Te2S (No. 5) / rSCAN (remark: doubtful: it includes the strain energy of another functional's geometry) / mixing energy relative to S and Te in the P3121 structure: 28.73 meV/atom
TeS2 (tellurium disulfide) (No. 5) / PBE+D3(BJ) (remark: doubtful: the cell and its end members may not have kept one structure) / mixing energy relative to S and Te in the P3121 structure: 24.58 meV/atom